TaRuFeIn [F-43m, #216] / DFT (LDA) / theoretical E_gap: 0.00 eV
RuPt2PdSi4 [Pm, #6] / DFT (LDA) / theoretical E_gap: 0.00 eV
Sc8Pt4Cu2ZnCd [P2/m, #10] / hybrid DFT (HSE06) / theoretical E_gap: 0.00 eV
stannite Cu2HgSnSe4 [I-42m, #121], biaxially strained by +2.4% in the (001) plane, cell otherwise fixed / hybrid DFT (HSE06) / theoretical E_gap: 0.20 eV; vs observed: unstrained Cu2HgSnSe4 (tetragonal, I-42m): band gap 0.17 eV
Ni3AlSi2 [P4/mmm, #123], at 2.5 gigapascals / hybrid DFT (HSE06) / theoretical E_gap: 0.00 eV
AuCu2Al [F-43m] / DFT-PBEsol / theoretical E_gap: 0.00 eV
ZrFe5B2 [Immm, #71], moments aligned ferromagnetically / hybrid DFT (HSE06) / theoretical E_gap: 0.00 eV
Ti4C2SnPb [P2/m, #10] / MS0 / theoretical E_gap: 0.00 eV
GaB4N3P2 [R3m, #160] / evGW@r2SCAN / theoretical E_gap: 1.61 eV
C14H12CoN2O10 [P-1, #2], at 2 gigapascals / LC-ωPBE / theoretical E_gap: 7.84 eV
Sn7Ge5C2 [Cm, #8] / N12 / theoretical E_gap: 0.00 eV
SrMoNO2 [P4/mmm, #123] / WC / theoretical E_gap: 0.00 eV
AuPd2CuSn2 [P3m1, #156], ε_[1-100] = +1%, uniaxial / hybrid DFT (HSE06) / theoretical E_gap: 0.00 eV
SrTiO3 [P4mm, #99], cell parameters taken from BaTiO3 / GW (G0W0@PBEsol) / theoretical E_gap: 3.57 eV; vs observed: unstrained SrTiO3 (cubic perovskite, Pm-3m): band gap 3.2 eV
TlNiAlF6 [P312, #149], +2.4% (0001) biaxial strain / evGW@r2SCAN (remark: doubtful: the step to a band edge, which was taken from another method's bands, may not hold here) / theoretical E_gap: 9.65 eV
In2Al3P4Sb [Imm2, #44] / DD-r2SCANH / theoretical E_gap: 1.81 eV